Computed values

Compound; Space group; Theory; Result
tetragonal HgZnTe₂; P4̄m2, no. 115; r2SCAN+rVV10; "√⟨u²⟩ per Cartesian component for Hg at 298 K 0.172 Å; √⟨u²⟩ per Cartesian component for Zn at 298 K 0.141 Å; √⟨u²⟩ per Cartesian component for Te at 298 K 0.126 Å"
ε-diiron nitride; -; DFT-r2SCAN; "√⟨u²⟩ per Cartesian component for Fe at 298 K 0.073 Å; √⟨u²⟩ per Cartesian component for N at 298 K 0.072 Å"
rhombohedral YBiNi₂O₆; R3, no. 146; r2SCAN+U; "√⟨u²⟩ per Cartesian component for Y at 298 K 0.072 Å; √⟨u²⟩ per Cartesian component for Bi at 298 K 0.059 Å; √⟨u²⟩ per Cartesian component for Ni at 298 K 0.069 Å; √⟨u²⟩ per Cartesian component for O at 298 K 0.078 Å"
monoclinic aluminum vanadate; C2/m, no. 12; DFT-r2SCAN; "√⟨u²⟩ per Cartesian component for Al at 298 K 0.060 Å; √⟨u²⟩ per Cartesian component for V at 298 K 0.056 Å; √⟨u²⟩ per Cartesian component for O at 298 K 0.076 Å"
cubic CaMgNi₄; F4̄3m, no. 216; DFT-r2SCAN; "√⟨u²⟩ per Cartesian component for Ca at 298 K 0.082 Å; √⟨u²⟩ per Cartesian component for Mg at 298 K 0.096 Å; √⟨u²⟩ per Cartesian component for Ni at 298 K 0.079 Å"
trigonal BaCd₂P₂; P3̄m1, no. 164; r2SCAN+rVV10; "√⟨u²⟩ per Cartesian component for Ba at 298 K 0.093 Å; √⟨u²⟩ per Cartesian component for Cd at 298 K 0.104 Å; √⟨u²⟩ per Cartesian component for P at 298 K 0.090 Å"
tetragonal Ba₃FeSbO₇; I4mm, no. 107; r2SCAN+U; "√⟨u²⟩ per Cartesian component for Ba at 298 K 0.077 Å; √⟨u²⟩ per Cartesian component for Fe at 298 K 0.071 Å; √⟨u²⟩ per Cartesian component for Sb at 298 K 0.055 Å; √⟨u²⟩ per Cartesian component for O at 298 K 0.090 Å"
tetragonal Fe₃Co₄Al; P4/mmm, no. 123; DFT-r2SCAN; "√⟨u²⟩ per Cartesian component for Fe at 298 K 0.057 Å; √⟨u²⟩ per Cartesian component for Co at 298 K 0.057 Å; √⟨u²⟩ per Cartesian component for Al at 298 K 0.063 Å"
BaNd2ZnS5; I4/mcm; DFT-r2SCAN; "√⟨u²⟩ per Cartesian component for Ba at 298 K 0.109 Å; √⟨u²⟩ per Cartesian component for Nd at 298 K 0.086 Å; √⟨u²⟩ per Cartesian component for Zn at 298 K 0.095 Å; √⟨u²⟩ per Cartesian component for S at 298 K 0.102 Å"
orthorhombic CsYHgSe₃; Cmcm, no. 63; r2SCAN+rVV10; "√⟨u²⟩ per Cartesian component for Cs at 298 K 0.153 Å; √⟨u²⟩ per Cartesian component for Y at 298 K 0.108 Å; √⟨u²⟩ per Cartesian component for Hg at 298 K 0.140 Å; √⟨u²⟩ per Cartesian component for Se at 298 K 0.112 Å"
InNbTeO5(TeO3); Pca21; DFT-r2SCAN; "√⟨u²⟩ per Cartesian component for In at 298 K 0.086 Å; √⟨u²⟩ per Cartesian component for Nb at 298 K 0.068 Å; √⟨u²⟩ per Cartesian component for Te at 298 K 0.078 Å; √⟨u²⟩ per Cartesian component for O at 298 K 0.101 Å"
Sr3Al3N5; P-1; DFT-r2SCAN; "√⟨u²⟩ per Cartesian component for Sr at 298 K 0.087 Å; √⟨u²⟩ per Cartesian component for Al at 298 K 0.065 Å; √⟨u²⟩ per Cartesian component for N at 298 K 0.079 Å"
trigonal LiMnVF₆; P321, no. 150; r2SCAN+U; "√⟨u²⟩ per Cartesian component for Li at 298 K 0.122 Å; √⟨u²⟩ per Cartesian component for Mn at 298 K 0.088 Å; √⟨u²⟩ per Cartesian component for V at 298 K 0.077 Å; √⟨u²⟩ per Cartesian component for F at 298 K 0.106 Å"
rhombohedral Y₂MnSnO₆; R3, no. 146; r2SCAN+U; "√⟨u²⟩ per Cartesian component for Y at 298 K 0.071 Å; √⟨u²⟩ per Cartesian component for Mn at 298 K 0.079 Å; √⟨u²⟩ per Cartesian component for Sn at 298 K 0.062 Å; √⟨u²⟩ per Cartesian component for O at 298 K 0.081 Å"
cubic lithium fluoride; Fm3̄m, no. 225; DFT-r2SCAN; "√⟨u²⟩ per Cartesian component for Li at 298 K 0.107 Å; √⟨u²⟩ per Cartesian component for F at 298 K 0.087 Å"
hexagonal Ti₅Ge₃O; P6₃/mcm, no. 193; DFT-r2SCAN; "√⟨u²⟩ per Cartesian component for Ti at 298 K 0.064 Å; √⟨u²⟩ per Cartesian component for Ge at 298 K 0.064 Å; √⟨u²⟩ per Cartesian component for O at 298 K 0.074 Å"
Ba2InOsO6; Fm-3m; DFT-r2SCAN; "√⟨u²⟩ per Cartesian component for Ba at 298 K 0.076 Å; √⟨u²⟩ per Cartesian component for In at 298 K 0.055 Å; √⟨u²⟩ per Cartesian component for Os at 298 K 0.049 Å; √⟨u²⟩ per Cartesian component for O at 298 K 0.094 Å"
orthorhombic La₂Ni₂Zn; Immm, no. 71; DFT-r2SCAN; "√⟨u²⟩ per Cartesian component for La at 298 K 0.117 Å; √⟨u²⟩ per Cartesian component for Ni at 298 K 0.131 Å; √⟨u²⟩ per Cartesian component for Zn at 298 K 0.107 Å"
rhombohedral Ag₃CrF₆; R3̄c, no. 167; r2SCAN+U; "√⟨u²⟩ per Cartesian component for Ag at 298 K 0.179 Å; √⟨u²⟩ per Cartesian component for Cr at 298 K 0.146 Å; √⟨u²⟩ per Cartesian component for F at 298 K 0.195 Å"
orthorhombic InGaN₂; Pmc2₁, no. 26; DFT-r2SCAN; "√⟨u²⟩ per Cartesian component for In at 298 K 0.067 Å; √⟨u²⟩ per Cartesian component for Ga at 298 K 0.063 Å; √⟨u²⟩ per Cartesian component for N at 298 K 0.069 Å"
orthorhombic lithium titanyl arsenate; Pnma, no. 62; DFT-r2SCAN; "√⟨u²⟩ per Cartesian component for Li at 298 K 0.157 Å; √⟨u²⟩ per Cartesian component for Ti at 298 K 0.069 Å; √⟨u²⟩ per Cartesian component for As at 298 K 0.066 Å; √⟨u²⟩ per Cartesian component for O at 298 K 0.096 Å"
tetragonal MgZnSe₂; P4̄m2, no. 115; r2SCAN+rVV10; "√⟨u²⟩ per Cartesian component for Mg at 298 K 0.120 Å; √⟨u²⟩ per Cartesian component for Zn at 298 K 0.121 Å; √⟨u²⟩ per Cartesian component for Se at 298 K 0.108 Å"
orthorhombic K₂SiAs₂; Ibam, no. 72; r2SCAN+rVV10; "√⟨u²⟩ per Cartesian component for K at 298 K 0.155 Å; √⟨u²⟩ per Cartesian component for Si at 298 K 0.110 Å; √⟨u²⟩ per Cartesian component for As at 298 K 0.127 Å"
Cr23C6-type Mo₂Co₂₁B₆; -; DFT-r2SCAN; "√⟨u²⟩ per Cartesian component for Mo at 298 K 0.059 Å; √⟨u²⟩ per Cartesian component for Co at 298 K 0.060 Å; √⟨u²⟩ per Cartesian component for B at 298 K 0.069 Å"
cubic CdZn₃S₄; P4̄3m, no. 215; DFT-r2SCAN; "√⟨u²⟩ per Cartesian component for Cd at 298 K 0.114 Å; √⟨u²⟩ per Cartesian component for Zn at 298 K 0.108 Å; √⟨u²⟩ per Cartesian component for S at 298 K 0.096 Å"
monoclinic NaC₂O₂; P2₁/c, no. 14; DFT-r2SCAN; "√⟨u²⟩ per Cartesian component for Na at 298 K 0.132 Å; √⟨u²⟩ per Cartesian component for C at 298 K 0.109 Å; √⟨u²⟩ per Cartesian component for O at 298 K 0.133 Å"
monoclinic Cu₂In₂SiS₆; Cc, no. 9; DFT-r2SCAN; "√⟨u²⟩ per Cartesian component for Cu at 298 K 0.148 Å; √⟨u²⟩ per Cartesian component for In at 298 K 0.110 Å; √⟨u²⟩ per Cartesian component for Si at 298 K 0.087 Å; √⟨u²⟩ per Cartesian component for S at 298 K 0.105 Å"
cubic cesium heptafluorotungstate(VI); Pa3̄, no. 205; DFT-r2SCAN; "√⟨u²⟩ per Cartesian component for Cs at 298 K 0.174 Å; √⟨u²⟩ per Cartesian component for W at 298 K 0.163 Å; √⟨u²⟩ per Cartesian component for F at 298 K 0.221 Å"
orthorhombic BaCaCdSb₂; Cmc2₁, no. 36; r2SCAN+rVV10; "√⟨u²⟩ per Cartesian component for Ba at 298 K 0.115 Å; √⟨u²⟩ per Cartesian component for Ca at 298 K 0.110 Å; √⟨u²⟩ per Cartesian component for Cd at 298 K 0.117 Å; √⟨u²⟩ per Cartesian component for Sb at 298 K 0.102 Å"
tetragonal CrSnVO₆; P4₂nm, no. 102; r2SCAN+U; "√⟨u²⟩ per Cartesian component for Cr at 298 K 0.056 Å; √⟨u²⟩ per Cartesian component for Sn at 298 K 0.060 Å; √⟨u²⟩ per Cartesian component for V at 298 K 0.066 Å; √⟨u²⟩ per Cartesian component for O at 298 K 0.071 Å"
rhombohedral ErAu₃Al₇; R3̄c, no. 167; DFT-r2SCAN; "√⟨u²⟩ per Cartesian component for Er at 298 K 0.077 Å; √⟨u²⟩ per Cartesian component for Au at 298 K 0.071 Å; √⟨u²⟩ per Cartesian component for Al at 298 K 0.084 Å"
trigonal Ba₃MnRu₂O₉; P3̄m1, no. 164; r2SCAN+U; "√⟨u²⟩ per Cartesian component for Ba at 298 K 0.075 Å; √⟨u²⟩ per Cartesian component for Mn at 298 K 0.074 Å; √⟨u²⟩ per Cartesian component for Ru at 298 K 0.053 Å; √⟨u²⟩ per Cartesian component for O at 298 K 0.085 Å"